When a cadmium-on-silver substitution in rhombohedral AgNaC2N2 (R-3m, no. 166) (1 in 4) is calculated with HSE06, the theoretical highest occupied to lowest unoccupied eigenvalue gap is 0.000 eV.
We ran DD-r2SCANH on a neutral arsenic self-interstitial in monoclinic ordered Ba2AsCl0.5I0.5 (P2/m, no. 10) (32-atom cell) and found that its theoretical highest occupied to lowest unoccupied eigenvalue gap is 1.408 eV, its total magnetic moment per cell is 1 Bohr magnetons and its maximum local spin moment is 0.267 Bohr magnetons.
We ran LDA on a neutral gallium-on-antimony antisite defect (site 1 of 2) in triclinic ordered GaP0.5Sb0.5 (P1, no. 1) (32-atom cell) and found that its theoretical highest occupied to lowest unoccupied eigenvalue gap is 0.000 eV.
When In2GaPSb2 (I-4m2) is calculated with mBEEF, the theoretical highest occupied to lowest unoccupied eigenvalue gap is 0.000 eV.
When Co substituting for Al in AlN (F-43m) (12.5% Co) is calculated with DD-RSH-CAM, the theoretical highest occupied to lowest unoccupied eigenvalue gap is 0.000 eV, the total magnetic moment per cell is 2.001 Bohr magnetons and the maximum local spin moment is 2.525 Bohr magnetons.
When the neutral selenium vacancy (site 3 of 5) in trigonal Sn2Hf3S5Se5 (P3m1, no. 156) (45-atom cell) is calculated with rVV10 (remark: doubtful: the moment doesn't fit the electron count, so bands are partly filled on this k-mesh), the theoretical highest occupied to lowest unoccupied eigenvalue gap is 0.000 eV.
When a copper-on-zinc substitution (site 1 of 2) in orthorhombic Zn2CdMg3O6 (Pmm2, no. 25) (1 in 8) is calculated with PBEsol, the theoretical highest occupied to lowest unoccupied eigenvalue gap is 0.000 eV.
When a neutral Ti-on-Cu antisite in TiRhCuSn (F-43m) (32-atom cell) is calculated with TPSSh (remark: doubtful: the moment doesn't fit the electron count, so bands are partly filled on this k-mesh), the theoretical highest occupied to lowest unoccupied eigenvalue gap is 0.000 eV, the total magnetic moment per cell is 2.25 Bohr magnetons and the maximum local spin moment is 1.110 Bohr magnetons.
We ran HSE06 on trigonal TlGeVCl6 (P312, no. 149) and found that its theoretical highest occupied to lowest unoccupied eigenvalue gap is 1.746 eV and its maximum local spin moment is 1.882 Bohr magnetons.
We ran HSE06 on a hydrogen-on-oxygen substitution (next to 1 Sn and 2 Ti) in tetragonal TiSn2O4 (P42/mbc, no. 135) (1 in 16) and found that its theoretical highest occupied to lowest unoccupied eigenvalue gap is 1.339 eV, its total magnetic moment per cell is 1 Bohr magnetons and its maximum local spin moment is 0.372 Bohr magnetons.
We ran HSE06 on a bromine-on-oxygen substitution (site 2 of 4) in monoclinic EuRbS2O8 (C2/c, no. 15) (1 in 32) and found that its theoretical highest occupied to lowest unoccupied eigenvalue gap is 0.038 eV, its total magnetic moment per cell is 25 Bohr magnetons and its maximum local spin moment is 6.253 Bohr magnetons.
When an aluminum-on-gallium substitution (site 2 of 6) in monoclinic Ga6As5Sb (Pm, no. 6) (1 in 24) is calculated with vdW-DF2, the theoretical highest occupied to lowest unoccupied eigenvalue gap is 0.092 eV.
When a neutral antimony-on-indium antisite defect in tetragonal In2SbBi (P-4m2, no. 115) (32-atom cell) is calculated with r2SCAN0, the theoretical highest occupied to lowest unoccupied eigenvalue gap is 0.000 eV.
We ran HSE06 on a molybdenum-on-copper substitution in cubic CuBC4N4 (P-43m, no. 215) (1 in 4) (remark: doubtful: the cell's symmetry or starting geometry may have kept it from a lower structure) and found that its theoretical highest occupied to lowest unoccupied eigenvalue gap is 0.358 eV.
When a gold-on-lead substitution in hexagonal PbRbAs (P63mc, no. 186) (1 in 8) is calculated with HSE06, the theoretical highest occupied to lowest unoccupied eigenvalue gap is 0.000 eV.
When orthorhombic Sn2Cu4Be2PS7 (Imm2, no. 44) (close pair) is calculated with PBEsol+D3(BJ), the theoretical highest occupied to lowest unoccupied eigenvalue gap is 0.000 eV.
We ran rev-vdW-DF2 on a selenium-on-bismuth substitution in rhombohedral Bi2Te3 (R-3m, no. 166) (25% Se) and found that its theoretical highest occupied to lowest unoccupied eigenvalue gap is 0.000 eV.
When a rhenium-on-gallium substitution in delafossite GaCuO2 (R-3m, no. 166) (14.3% Re) is calculated with PBEsol, the theoretical highest occupied to lowest unoccupied eigenvalue gap is 0.000 eV.
We ran r2SCAN on a neutral selenium-on-boron antisite defect in tetragonal BPSe4 (I-4, no. 82) (30-atom cell) and found that its theoretical highest occupied to lowest unoccupied eigenvalue gap is 0.197 eV.
We ran DD-r2SCANH on a chlorine-on-oxygen substitution (next to 1 Ge and 2 Ti) in orthorhombic TiGeO4 (Pmmm, no. 47) (1 in 24) and found that its theoretical highest occupied to lowest unoccupied eigenvalue gap is 2.007 eV, its total magnetic moment per cell is 1 Bohr magnetons and its maximum local spin moment is 0.627 Bohr magnetons.
We ran PBEsol on a cobalt-on-lead substitution in pyrite-type PbO2 (1 in 8) (remark: doubtful: the moment doesn't fit the electron count, so bands are partly filled on this k-mesh) and found that its theoretical highest occupied to lowest unoccupied eigenvalue gap is 0.000 eV.
When Rh substituting for Zn in chalcopyrite ZnSnAs2 (I-42d) (1 in 8) is calculated with PBEsol, the theoretical highest occupied to lowest unoccupied eigenvalue gap is 0.000 eV.
When a barium-on-rubidium substitution in tetragonal ordered Cs0.75Rb0.25Br (I4/mmm, no. 139) (1 in 5) is calculated with mTASK, the theoretical highest occupied to lowest unoccupied eigenvalue gap is 0.000 eV.
When a neutral fluorine self-interstitial in rhombohedral FeTlF6 (R-3, no. 148) (32-atom cell) is calculated with evGW0@r2SCAN, the theoretical highest occupied to lowest unoccupied eigenvalue gap is 3.586 eV.